Computed values

Q: What does GGA-PBE give for ordered Ti$_{0.5}$Hf$_{0.5}$Se$_{2}$ [P$\bar{3}$m1] (remark: doubtful)?
A: The density of states within about 0.2 eV of the Fermi level is 0.163 states/eV per atom.